Simulation summary

r2SCAN+rVV10 run on Tl3ScPu2Te6 (C2/m) finished: electrons per atom (filled shells, Pu 5f) = 5.4, band centre from the valence band top (filled shells, Pu 5f) = -0.89 eV, electrons per atom (filled shells, Te 5s) = 1.7, band centre from the valence band top (filled shells, Te 5s) = -10.77 eV, electrons per atom (filled shells, Te 5p) = 4.4, band centre from the valence band top (filled shells, Te 5p) = -2.27 eV
r2SCAN+U run on Ag2CuZnF6 (P2_1/c) finished: electrons per atom (filled shells, Ag 4d) = 10, band centre from the valence band top (filled shells, Ag 4d) = -0.53 eV, electrons per atom (filled shells, Cu 3d) = 9.1, band centre from the valence band top (filled shells, Cu 3d) = -3.57 eV, electrons per atom (filled shells, Zn 3d) = 9.9, band centre from the valence band top (filled shells, Zn 3d) = -4.03 eV
r2SCAN run on BaCo2Al9 (P6/mmm) finished: electrons per atom (filled shells, Ba 5p) = 5.9, band centre from the Fermi level (filled shells, Ba 5p) = -13.87 eV, electrons per atom (filled shells, Co 3d) = 8.1, band centre from the Fermi level (filled shells, Co 3d) = -2.09 eV, electrons per atom (filled shells, Al 3p) = 2.3, band centre from the Fermi level (filled shells, Al 3p) = -3.55 eV
r2SCAN run on BaCaAgAu (Amm2) finished: electrons per atom (filled shells, Ba 5p) = 6.0, band centre from the Fermi level (filled shells, Ba 5p) = -14.17 eV, electrons per atom (filled shells, Ag 4d) = 9.9, band centre from the Fermi level (filled shells, Ag 4d) = -5.22 eV, electrons per atom (filled shells, Au 5d) = 9.8, band centre from the Fermi level (filled shells, Au 5d) = -4.59 eV
r2SCAN+rVV10 run on C12H12N2O3 (P-1) finished: electrons per atom (filled shells, C 2p) = 2.8, band centre from the valence band top (filled shells, C 2p) = -5.15 eV, electrons per atom (filled shells, H 1s) = 0.7, band centre from the valence band top (filled shells, H 1s) = -5.76 eV, electrons per atom (filled shells, O 2p) = 4.5, band centre from the valence band top (filled shells, O 2p) = -3.89 eV
r2SCAN+rVV10 run on C26H34N4O6S2 (P-1) finished: electrons per atom (filled shells, C 2p) = 2.7, band centre from the valence band top (filled shells, C 2p) = -5.49 eV, electrons per atom (filled shells, H 1s) = 0.7, band centre from the valence band top (filled shells, H 1s) = -5.98 eV, electrons per atom (filled shells, O 2p) = 4.5, band centre from the valence band top (filled shells, O 2p) = -4.89 eV
r2SCAN run on CaCu2In3 (Cmcm) finished: electrons per atom (filled shells, Cu 3d) = 9.8, band centre from the Fermi level (filled shells, Cu 3d) = -3.30 eV, electrons per atom (filled shells, In 5s) = 1.2, band centre from the Fermi level (filled shells, In 5s) = -6.10 eV, electrons per atom (filled shells, In 5p) = 2.6, band centre from the Fermi level (filled shells, In 5p) = -3.11 eV
r2SCAN+U run on Mg2Ni(SeO3)2Cl2 (C2/m) finished: electrons per atom (filled shells, Ni 3d) = 8.2, band centre from the valence band top (filled shells, Ni 3d) = -2.83 eV, electrons per atom (filled shells, Se 4p) = 2.1, band centre from the valence band top (filled shells, Se 4p) = -5.02 eV, electrons per atom (filled shells, Cl 3p) = 5.7, band centre from the valence band top (filled shells, Cl 3p) = -1.50 eV
r2SCAN run on MnPt5Cu2 (I4/mmm) finished: electrons per atom (filled shells, Mn 3d) = 5.5, band centre from the Fermi level (filled shells, Mn 3d) = -2.86 eV, electrons per atom (filled shells, Pt 5d) = 9.0, band centre from the Fermi level (filled shells, Pt 5d) = -3.34 eV, electrons per atom (filled shells, Cu 3d) = 9.7, band centre from the Fermi level (filled shells, Cu 3d) = -2.43 eV
r2SCAN run on BiTa2O6F (Imma) finished: electrons per atom (filled shells, Bi 6s) = 1.9, band centre from the valence band top (filled shells, Bi 6s) = -8.54 eV, electrons per atom (filled shells, Bi 6p) = 1.0, band centre from the valence band top (filled shells, Bi 6p) = -4.54 eV, electrons per atom (filled shells, Ta 5d) = 2.3, band centre from the valence band top (filled shells, Ta 5d) = -3.83 eV
r2SCAN run on Sr2Pt3AuIn4 (P-4m2) finished: electrons per atom (filled shells, In 5p) = 2.2, band centre from the Fermi level (filled shells, In 5p) = -2.98 eV
r2SCAN run on Hf4NbC5 (R-3m) finished: electrons per atom (filled shells, Hf 5d) = 2.8, electrons per atom (filled shells, Nb 4d) = 3.8, electrons per atom (filled shells, C 2p) = 3.3, band centre from the Fermi level (filled shells, C 2p) = -3.33 eV
r2SCAN run on SrYIO6 (P-31c) finished: electrons per atom (filled shells, Y 4d) = 1.1, band centre from the valence band top (filled shells, Y 4d) = -2.40 eV, electrons per atom (filled shells, I 5p) = 1.4, band centre from the valence band top (filled shells, I 5p) = -5.62 eV, electrons per atom (filled shells, O 2p) = 5.0, band centre from the valence band top (filled shells, O 2p) = -1.84 eV
r2SCAN+rVV10 run on C10H15NO2 (P-1) finished: electrons per atom (filled shells, C 2p) = 2.9, band centre from the valence band top (filled shells, C 2p) = -5.13 eV, electrons per atom (filled shells, H 1s) = 0.7, band centre from the valence band top (filled shells, H 1s) = -5.27 eV, electrons per atom (filled shells, O 2p) = 4.3, band centre from the valence band top (filled shells, O 2p) = -4.19 eV
r2SCAN run on VCrB (Pnma) finished: electrons per atom (filled shells, V 3d) = 3.8, band centre from the Fermi level (filled shells, V 3d) = -2.35 eV, electrons per atom (filled shells, Cr 3d) = 5.1, band centre from the Fermi level (filled shells, Cr 3d) = -2.60 eV, electrons per atom (filled shells, B 2p) = 2.7, band centre from the Fermi level (filled shells, B 2p) = -3.62 eV
r2SCAN run on LaCu11Al (C2/m) finished: electrons per atom (filled shells, La 5d) = 2.5, band centre from the Fermi level (filled shells, La 5d) = -2.96 eV, electrons per atom (filled shells, La 4f) = 0.2, band centre from the Fermi level (filled shells, La 4f) = -2.33 eV, electrons per atom (filled shells, Cu 3d) = 9.8, band centre from the Fermi level (filled shells, Cu 3d) = -3.19 eV
r2SCAN run on La2Ir3Al (R-3m) finished: electrons per atom (filled shells, Al 3p) = 2.1, band centre from the Fermi level (filled shells, Al 3p) = -3.39 eV
r2SCAN+U+rVV10 run on KYVBr6 (P-31c) finished: electrons per atom (filled shells, K 3p) = 6.0, band centre from the valence band top (filled shells, K 3p) = -13.17 eV, electrons per atom (filled shells, Y 4d) = 1.6, electrons per atom (filled shells, V 3d) = 3.6, band centre from the valence band top (filled shells, V 3d) = -0.73 eV, electrons per atom (filled shells, Br 4p) = 5.5
r2SCAN run on CsBaPO4 (P2_1/m) finished: electrons per atom (filled shells, Cs 5p) = 6.0, band centre from the valence band top (filled shells, Cs 5p) = -6.56 eV, electrons per atom (filled shells, Ba 5p) = 5.9, band centre from the valence band top (filled shells, Ba 5p) = -10.28 eV, electrons per atom (filled shells, P 3p) = 1.1, band centre from the valence band top (filled shells, P 3p) = -4.17 eV
r2SCAN run on HfRuP (P-62m) finished: electrons per atom (filled shells, Hf 5d) = 3.1, band centre from the Fermi level (filled shells, Hf 5d) = -3.46 eV, electrons per atom (filled shells, Ru 4d) = 7.3, band centre from the Fermi level (filled shells, Ru 4d) = -3.01 eV, electrons per atom (filled shells, P 3p) = 3.6, band centre from the Fermi level (filled shells, P 3p) = -5.35 eV
r2SCAN run on Sc6Rh5Ir (Cmmm) finished: electrons per atom (filled shells, Sc 3d) = 1.8, band centre from the Fermi level (filled shells, Sc 3d) = -2.80 eV, electrons per atom (filled shells, Rh 4d) = 8.4, band centre from the Fermi level (filled shells, Rh 4d) = -2.96 eV, electrons per atom (filled shells, Ir 5d) = 8.1, band centre from the Fermi level (filled shells, Ir 5d) = -3.17 eV
r2SCAN run on La2RhAg (P2_1/m) finished: electrons per atom (filled shells, Ag 4d) = 9.8, band centre from the Fermi level (filled shells, Ag 4d) = -5.32 eV
r2SCAN run on Ca3Y3ScS8 (R-3m) finished: electrons per atom (filled shells, Y 4d) = 2.0, electrons per atom (filled shells, Sc 3d) = 1.7, electrons per atom (filled shells, S 3p) = 5.0, band centre from the Fermi level (filled shells, S 3p) = -4.64 eV
r2SCAN+rVV10 run on C3H12Ga2N2Se7 (P21) finished: electrons per atom (filled shells, Ga 4p) = 1.3, band centre from the valence band top (filled shells, Ga 4p) = -2.98 eV, electrons per atom (filled shells, C 2p) = 2.9, band centre from the valence band top (filled shells, C 2p) = -6.33 eV, electrons per atom (filled shells, Se 4p) = 4.3, band centre from the valence band top (filled shells, Se 4p) = -2.19 eV